Computed values

* Fe1 Ir1 in Pm-3m: DFT (r2SCAN) ΔHf -0.20 eV atom⁻¹
* Mn1 O4 Zn2 in Imma: r²SCAN+U+rVV10 ΔHf -1.78 eV atom⁻¹
* Cr6CN3 in R3: DFT (PBEsol) ΔHf -0.46 eV atom⁻¹
* Ca2 Ge2 O8 in P-1: DFT (r2SCAN) ΔHf -2.04 eV atom⁻¹
* KNiO2 in C2/m: r²SCAN+U ΔHf -1.21 eV atom⁻¹
* Pt1 Rh2 Se5 in P-1: r²SCAN+rVV10 ΔHf -0.43 eV atom⁻¹
* Ag3 Ba1 P1 in P63/mmc: DFT (r2SCAN) ΔHf -0.20 eV atom⁻¹
* Ba2CuTaTe5 in P21/c: DFT (r2SCAN) ΔHf -1.08 eV atom⁻¹
* Ga3 Ge2 in C2: DFT (r2SCAN) ΔHf 0.06 eV atom⁻¹
* B2 Fe8 Lu1 Sc1 in P6/mmm: DFT (r2SCAN) ΔHf -0.19 eV atom⁻¹
* In2TeSe5 in P-3m1: r²SCAN+rVV10 ΔHf -0.41 eV atom⁻¹
* Al2 O4 Pb1 in Ama2: DFT (r2SCAN) ΔHf -2.71 eV atom⁻¹